{"formula": "Y2Mn7B3", "sg": "P6/mmm", "xc": "DFT (r2SCAN)", "formation energy from the elements [eV atom⁻¹]": -0.24}
{"formula": "Cr2RhIr", "sg": "Cmmm", "xc": "DFT (r2SCAN)", "G-modulus [GPa]": 116, "elastic modulus [GPa]": 293, "ν": 0.26, "density ρ [g/cm^3]": 12.2, "bulk modulus of elasticity [GPa]": 207, "universal anisotropy index A^U": 0.99}
{"formula": "Co2Ni", "sg": "Cmcm", "xc": "DFT (r2SCAN)", "plasma frequency [eV]": 6.23, "square root of the mean-square Fermi velocity [×10⁵ m/s]": 4.92, "ρλ [×10⁻¹⁶ Ω m²]": 8.93, "minimum plasma energy ħω_p [eV]": 6.12, "largest principal value of ωp [eV]": 6.33, "product of resistivity and electron mean free path along the most favourable axis [×10⁻¹⁶ Ω m²]": 8.58}
{"formula": "Ba2Pd4In5", "sg": "Fmmm", "xc": "DFT (r2SCAN)", "plasma frequency [eV]": 3.90, "square root of the mean-square Fermi velocity [×10⁵ m/s]": 5.40, "ρλ [×10⁻¹⁶ Ω m²]": 18.7, "minimum plasma energy ħω_p [eV]": 3.49, "largest principal value of ωp [eV]": 4.26, "product of resistivity and electron mean free path along the most favourable axis [×10⁻¹⁶ Ω m²]": 16.8}
{"formula": "CaCuPu2O8", "sg": "Cmmm", "xc": "r2SCAN+U", "electron occupation of the 2p subshell per oxygen atom": 4.6, "centroid of the occupied O 2p PDOS (E_VBM = 0) [eV]": -2.72}
{"formula": "Y4MgGa12", "sg": "Im-3m", "xc": "DFT (r2SCAN)", "absorption cross section per unit volume of a small sphere in water from 400 to 700 nm [μm²/μm³]": 11, "absorption cross section per unit volume of a small sphere in water from 700 to 1350 nm [μm²/μm³]": 3.4}
{"formula": "MgAg3Zn4", "sg": "Immm", "xc": "DFT (r2SCAN)", "remark": "metallic, and in good metals electrons carry most of the heat", "K/μ": 3.82, "longitudinal wave velocity [km s⁻¹]": 3.93, "transverse elastic wave velocity vt [km s⁻¹]": 1.73, "average sound velocity [km s⁻¹]": 1.95, "Debye temperature (ΘD) [K]": 232, "minimum lattice contribution to the thermal conductivity [W m-1 K-1]": 0.65}
{"formula": "Pd15Ga4Bi", "sg": "P4/mmm", "xc": "DFT (r2SCAN)", "unscreened free-carrier plasma energy ħω_p [eV]": 3.12, "lowest bare plasma energy over all polarisations [eV]": 2.47, "plasmonic quality factor −ε1/ε2 at 633 nm": 0.16, "solar absorptance at zero transmittance [%]": 37, "luminous transmittance of a 10 nm thick film [%]": 15, "spectral width of the hyperbolic regime [eV]": 0.00}
{"formula": "Sc2HfZn3", "sg": "P4/mmm", "xc": "DFT (r2SCAN)", "electron occupation of the 3d subshell per scandium atom": 2.1, "centre of gravity of the occupied Sc 3d states with respect to the Fermi energy [eV]": -1.59, "electron occupation of the 5d subshell per hafnium atom": 3.6, "centre of gravity of the occupied Hf 5d states with respect to the Fermi energy [eV]": -1.91, "electron occupation of the 3d subshell per zinc atom": 9.9, "centre of gravity of the occupied Zn 3d states with respect to the Fermi energy [eV]": -7.29}
{"formula": "Sc2NiAs2", "sg": "P63mc", "xc": "DFT (r2SCAN)", "G-modulus [GPa]": 64.2, "elastic modulus [GPa]": 161, "ν": 0.26, "density ρ [g/cm^3]": 5.66, "bulk modulus of elasticity [GPa]": 109, "universal anisotropy index A^U": 0.10}
{"formula": "Fe3IrP8", "sg": "P2/m", "xc": "DFT (r2SCAN)", "D(EF) [per eV per atom]": 0.14}
{"formula": "BaMnGa3", "sg": "Pm-3m", "xc": "DFT (r2SCAN)", "intensity reflection coefficient at 450 nm [%]": 52, "intensity reflection coefficient at 550 nm [%]": 47, "intensity reflection coefficient at 633 nm [%]": 46, "intensity reflection coefficient at 650 nm [%]": 48}
{"formula": "Ca2Ni2Zn3", "sg": "C2/m", "xc": "DFT (r2SCAN)", "electron occupation of the 3d subshell per nickel atom": 9.1, "centre of gravity of the occupied Ni 3d states with respect to the Fermi energy [eV]": -1.61, "electron occupation of the 3d subshell per zinc atom": 10, "centre of gravity of the occupied Zn 3d states with respect to the Fermi energy [eV]": -7.31}
{"formula": "FeCoAlB2", "sg": "Amm2", "xc": "DFT (r2SCAN)", "ρλ along the worst axis [×10⁻¹⁶ Ω m²]": 35.0, "spin polarization P of the electric current [%]": 64}
{"formula": "Cs2U3TaO12", "sg": "C2/m", "xc": "r2SCAN+U", "electron effective mass m* [mₑ]": 36.00}
{"formula": "Y2Rh3Ga", "sg": "R-3m", "xc": "DFT (r2SCAN)", "electron occupation of the 4p subshell per gallium atom": 2.2, "centre of gravity of the occupied Ga 4p states with respect to the Fermi energy [eV]": -3.24}
{"formula": "C7H10CuF6NS2", "sg": "C2/c", "xc": "hybrid DFT (HSE06)", "calculated E_gap [eV]": 3.28}
{"formula": "Ta3Mo2B6", "sg": "Cmmm", "xc": "DFT (r2SCAN)", "smallest boron–boron separation d_min [angstrom]": 1.80, "Mo–B nearest-neighbor distance [angstrom]": 2.33, "Ta–B nearest-neighbor distance [angstrom]": 2.37}
{"formula": "CaAg2Au10", "sg": "Fmmm", "xc": "DFT (r2SCAN)", "unscreened free-carrier plasma energy ħω_p [eV]": 5.30, "lowest bare plasma energy over all polarisations [eV]": 4.89, "plasmonic quality factor −ε1/ε2 at 633 nm": 1.5, "solar absorptance at zero transmittance [%]": 27, "luminous transmittance of a 10 nm thick film [%]": 45, "spectral width of the hyperbolic regime [eV]": 0.00}
{"formula": "Cu2FeInS4", "sg": "I-42m", "xc": "DFT (r2SCAN)", "Curie-Weiss temperature θCW [K]": -352}
{"formula": "Cs2HoTmSe4", "sg": "P2/m", "xc": "hybrid DFT (HSE06)", "remark": "4f levels left out", "calculated minimum direct energy gap [eV]": 2.57}
{"formula": "BaGe(BO3)2", "sg": "R-3", "xc": "r2SCAN shifted to the HSE06 gap", "energy at which direct absorption first reaches 1 per micrometre [eV]": 6.40, "calculated onset energy in excess of the band gap Eg [eV]": 0.26, "energy at which direct absorption first reaches 10 per micrometre [eV]": 6.86, "direct absorption coefficient at 589 nm [per μm]": 0.00, "maximum theoretical PV efficiency for a 0.5-micrometer-thick absorber (direct absorption only) [%]": 0.0}
{"formula": "TaRhIr", "sg": "P63/mmc", "xc": "DFT (r2SCAN)", "avg. Im ε_inter for λ from 800 to 2500 nm": 29}
{"formula": "ScZr2Ga9", "sg": "P4/mmm", "xc": "DFT (r2SCAN)", "avg. Im ε_inter for λ from 800 to 2500 nm": 35}